Computed values

Calculations on Fe3TlSe3 in P63/m (on the lattice of Fe3TlTe3) with DFT-PBE yield a magnetic moment of 0.88 μ_B/atom.

With DFT-PBE, we obtain for MnP₂Ta in P3̄m1, No. 164 a magnetic moment of 0.50 μ_B/atom.

With DFT-PBEsol, we obtain for CdCu2O3 in P3m1 (+1.6% biaxial strain in the (0001) plane) a magnetic moment of 0.10 μ_B/atom.

Calculations on a 2D sheet of vanadium diselenide with DFT-PBE yield a magnetic moment of 0.22 μ_B/atom.

Calculations on Ni₉PdPt₂ in P4/mmm, No. 123 with DFT (LDA) yield a magnetic moment of 0.61 μ_B/atom.

Calculations on FeMn2Ni in P4/mmm (on the lattice of FePt2Ni) with DFT-r2SCAN (remark: doubtful) yield a magnetic moment of 2.75 μ_B/atom.

Calculations on Ba2ScCoO5 in Imma with DFT-r2SCAN yield a magnetic moment of 0.00 μ_B/atom.

Calculations on Nd₂O₇V₂ in Fd3̄m, No. 227 ((001)-plane biaxial strain: +1.5%) with DFT-PBEsol yield a magnetic moment of 0.73 μ_B/atom.